Calculated properties

Task: estimate the DFT-r2SCAN result for TiB2 (P6/mmm, no. 191) (AlB2-type, (10-10)[-12-10] shear, other stress components relaxed).
Answer: B–B distance for the most elongated B–B neighbor pair under 31.5% shear strain 2.221 Å